Relaxed structures from a DFT study of these cases:
- the sublimation Zn4(C5H9O)4(Et)4(s) → Zn4(C5H9O)4(Et)4(g) (C5H9O has SMILES [O-]CC1CCC1); molecular crystal
- the sublimation 1/4 Zn4(C5H9O)4(Et)4(s) → ZnC7H14O(g) (C5H9O has SMILES [O-]CC1CCC1); molecular crystal
- gaseous Zn4(C5H9O)4(Et)4 in the saturated vapor over solid Zn4(C5H9O)4(Et)4 (C5H9O has SMILES [O-]CC1CCC1); molecular crystal
- gaseous ZnC7H14O in the saturated vapor over solid Zn4(C5H9O)4(Et)4 (C5H9O has SMILES [O-]CC1CCC1); molecular crystal
- gaseous Zn4(C5H9O)4(Et)4 (C5H9O has SMILES [O-]CC1CCC1)
- gaseous ZnC7H14O, the monomer of Zn4(C5H9O)4(Et)4 (C5H9O has SMILES [O-]CC1CCC1)

They can include metastable forms, forms that only their symmetry keeps from distorting, and reference structures, such as a clean host or a free molecule. Many lattices were held, and may come from another functional.

The crystal (ZnC7H14O), relaxed in rev-vdW-DF2 with the lattice free:
{"group": "I4_1/a", "origin": 2, "cell": {"a": 16.772, "c": 11.077}, "sites": [["C", "16f", 0.0518, 0.1501, 0.7505], ["C", "16f", 0.0568, 0.1014, 0.9765], ["C", "16f", 0.0747, 0.0713, 0.3147], ["C", "16f", 0.0945, 0.0889, 0.6676], ["C", "16f", 0.1, 0.1166, 0.8591], ["C", "16f", 0.1203, 0.0418, 0.7819], ["C", "16f", 0.1654, 0.0732, 0.3322], ["H", "16f", 0.0042, 0.0631, 0.9588], ["H", "16f", 0.0125, 0.3627, 0.7601], ["H", "16f", 0.0363, 0.3093, 0.5211], ["H", "16f", 0.0445, 0.0668, 0.403], ["H", "16f", 0.0574, 0.0171, 0.2642], ["H", "16f", 0.0578, 0.0571, 0.6008], ["H", "16f", 0.0789, 0.4922, 0.1982], ["H", "16f", 0.0964, 0.0684, 0.039], ["H", "16f", 0.0974, 0.4041, 0.3746], ["H", "16f", 0.1246, 0.4343, 0.8644], ["H", "16f", 0.1344, 0.396, 0.6291], ["H", "16f", 0.1737, 0.4472, 0.0049], ["H", "16f", 0.1818, 0.0191, 0.7858], ["H", "16f", 0.188, 0.0199, 0.38], ["O", "16f", 0.0299, 0.1733, 0.0358], ["Zn", "16f", 0.0312, 0.1639, 0.2286]]}

A free molecule (28 C, 56 H, 4 O and 4 Zn atoms), relaxed in rev-vdW-DF2:
92
pbc="F F F"
H 3 -1.939 -2.832
H 2.49 -2.841 -4.271
H 1.947 -3.35 -2.662
H -3.985 0.815 2.058
H -5.304 -0.37 2.059
H -4.665 0.248 0.526
H 1.492 -2.475 3.526
H 2.953 -2.039 4.432
H 1.596 -0.902 4.328
H -0.507 3.599 -2.751
H -0.138 5.25 -2.22
H 1.121 4.004 -2.192
H -2.868 -5.728 0.298
H -1.974 -6.384 -1.104
H -3.414 -1.44 -5.234
H -4.963 -1.532 -4.347
H 5.974 2.091 1.031
H 5.667 3.696 0.308
H 0.307 5.077 3.906
H 1.269 4.22 5.144
H 0.208 -5.79 -0.003
H -0.684 -5.937 1.542
H -2.673 -3.506 -0.862
H -1.192 -4.062 -1.7
H -4.593 0.786 -3.443
H -3.596 1.054 -4.905
H -2.362 -2.24 -3.095
H -3.715 -1.537 -2.156
H 4.853 2.6 -1.804
H 5.9 1.225 -1.336
H 3.554 2.148 1.712
H 3.187 3.247 0.347
H -0.468 2.404 5.25
H -1.62 3.659 4.699
H 1.481 3.598 2.245
H 1.72 2.353 3.509
H -1.457 -3.564 1.331
H -1.611 0.064 -3.741
H 4.062 0.302 0.092
H -0.994 3.199 2.318
H 1.025 -3.231 1.229
H 0.974 -3.463 -0.538
H -2.187 1.905 -2.142
H -3.303 0.805 -1.292
H 2.888 0.415 -2.119
H 2.397 2.092 -1.762
H -1.726 0.911 3.032
H -0.068 0.566 3.592
H 0.075 -2.129 -3.866
H 1.12 -0.735 -4.116
H -3.769 -2.086 0.963
H -3.143 -1.574 2.526
H 3.45 -0.19 2.747
H 3.422 -1.769 1.973
H 0.244 4.405 0.156
H -1.399 4.078 -0.383
C 2.147 -2.466 -3.29
C -4.375 -0.077 1.539
C 2.177 -1.641 3.752
C 0.051 4.184 -2.001
C -1.968 -5.61 -0.325
C -3.94 -1.132 -4.318
C 5.317 2.656 0.353
C 0.59 4.086 4.29
C -0.692 -5.469 0.547
C -1.778 -4.135 -0.768
C -3.762 0.386 -4.048
C -3.085 -1.415 -3.055
C 5.108 1.903 -0.988
C 3.821 2.407 0.679
C -0.653 3.18 4.489
C 1.043 3.144 3.144
C -0.864 -3.926 0.471
C -2.543 0.038 -3.148
C 3.823 1.271 -0.382
C -0.417 2.617 3.059
C 0.391 -3.099 0.33
C -2.368 0.843 -1.883
C 2.634 1.115 -1.298
C -0.657 1.141 2.852
C 0.91 -1.563 -3.416
C -3.347 -1.219 1.5
C 2.781 -1.026 2.48
C -0.343 3.808 -0.565
O 0.123 -1.69 0.15
O -1.279 0.37 -1.059
O 1.456 0.629 -0.616
O -0.299 0.691 1.526
Zn 0.292 -0.772 -1.73
Zn -1.627 -0.751 0.681
Zn 1.468 -0.386 1.171
Zn -0.133 1.908 -0.123

A free molecule (28 C, 56 H, 4 O and 4 Zn atoms), relaxed in rev-vdW-DF2:
92
pbc="F F F"
H 3.151 2.422 -2.377
H 4.839 1.904 -2.549
H 4.163 2.213 -0.94
H -0.459 -3.297 4.515
H -0.25 -3.503 2.765
H -1.618 -2.569 3.388
H -3.355 3.454 0.392
H -2.984 5.017 -0.357
H -3.017 3.543 -1.342
H -2.729 -3.485 0.145
H -3.316 -4.335 -1.298
H -1.58 -4.255 -0.958
H 4.748 0.093 4.064
H 5.893 0.84 2.913
H 3.111 -4.151 -3.499
H 1.71 -5.262 -3.529
H -3.65 2.814 -4.251
H -3.762 1.366 -5.295
H -3.035 1.464 5.18
H -3.865 2.847 4.408
H 4.342 2.804 2.635
H 3.771 2.409 4.286
H 3.613 -0.842 2.014
H 4.229 0.534 1.047
H 0.267 -3.482 -2.48
H 1.4 -2.319 -3.238
H 3.463 -4.979 -1.142
H 1.715 -5.348 -1.013
H -1.252 1.32 -5.507
H -1.337 3.086 -5.224
H -3.322 1.166 -2.364
H -2.626 -0.012 -3.519
H -2.391 2.61 2.38
H -1.198 1.892 3.507
H -4.677 0.029 3.912
H -4.826 1.306 2.665
H 2.177 0.726 3.338
H 2.943 -2.533 -1.28
H -1.366 2.696 -2.752
H -2.29 -0.343 3.255
H 1.305 2.706 2.135
H 2.57 2.533 0.887
H 0.411 -3.555 0.125
H 1.89 -2.945 0.919
H 0.803 1.597 -3.25
H -0.046 0.084 -3.674
H -3.397 0.889 0.671
H -3.284 -0.851 1.055
H 4.291 -0.29 -1.375
H 3.331 -0.098 -2.838
H 1.367 -1.751 3.663
H 0.018 -0.815 4.301
H -0.617 4.272 -0.822
H -0.957 4.157 0.9
H -2.191 -2.593 -2.784
H -3.39 -1.853 -1.728
C 3.932 1.784 -1.929
C -0.546 -2.78 3.543
C -2.716 3.945 -0.361
C -2.516 -3.674 -0.92
C 4.83 0.719 3.163
C 2.192 -4.448 -2.97
C -3.153 1.874 -4.535
C -3.372 1.883 4.22
C 3.961 1.998 3.284
C 3.873 0.228 2.044
C 1.329 -3.212 -2.598
C 2.458 -4.664 -1.457
C -1.649 2.104 -4.841
C -2.726 1.06 -3.284
C -2.241 1.843 3.158
C -4.138 0.827 3.381
C 2.81 1.225 2.583
C 2.052 -3.182 -1.222
C -1.346 1.771 -3.354
C -2.791 0.466 2.695
C 1.937 1.97 1.6
C 1.254 -2.845 0.017
C -0.096 0.987 -3.032
C -2.801 0.133 1.22
C 3.488 0.317 -1.826
C 0.306 -1.502 3.485
C -1.222 3.722 -0.08
C -2.413 -2.369 -1.726
O 1.087 1.072 0.855
O 0.722 -1.505 -0.041
O -0.062 0.575 -1.65
O -1.468 0.105 0.669
Zn 1.824 0.04 -0.825
Zn 0.178 -0.556 1.77
Zn -0.619 1.853 -0.081
Zn -1.094 -1.094 -1.033

A free molecule (7 C, 14 H, 1 O and 1 Zn atoms), relaxed in rev-vdW-DF2:
23
pbc="F F F"
H -1.471 -1.073 -3.107
H -0.846 -2.684 -3.503
H 0.134 -1.564 -2.539
H -1.275 1.319 2.727
H -1.39 1.841 1.026
H -0.944 -3.36 -1.069
H -2.541 -2.861 -1.63
H 3.014 0.796 0.766
H 2.541 2.115 -0.343
H 0.838 2.918 1.328
H 1.883 2.15 2.561
H 1.142 -0.494 -0.28
H 0.299 1.038 -0.69
H 0.738 -0.048 2.166
O -1.872 -0.152 1.433
Zn -1.637 -1.234 0.026
C -0.894 -1.921 -2.708
C -1.08 0.999 1.684
C -1.522 -2.492 -1.428
C 2.172 1.414 0.419
C 1.361 1.989 1.607
C 0.943 0.536 0.054
C 0.406 0.768 1.499

A free molecule (7 C, 14 H, 1 O and 1 Zn atoms), relaxed in rev-vdW-DF2:
23
pbc="F F F"
H -1.481 -1.415 -2.288
H -2.112 -3.053 -2.535
H -0.547 -2.816 -1.736
H 0.487 1.093 3.067
H -0.667 1.708 1.854
H -2.378 -3.362 -0.038
H -3.309 -1.97 -0.589
H 2.716 1.167 -1.118
H 1.608 2.496 -1.565
H 1.229 3.006 0.872
H 2.844 2.283 1.135
H 0.651 -0.244 -0.975
H -0.332 1.216 -0.613
H 1.806 0 1.251
O -0.693 -0.352 2.224
Zn -1.415 -1.252 0.854
C -1.566 -2.41 -1.825
C 0.022 0.866 2.087
C -2.282 -2.352 -0.468
C 1.809 1.713 -0.82
C 1.859 2.124 0.674
C 0.653 0.736 -0.471
C 1.097 0.815 1.02
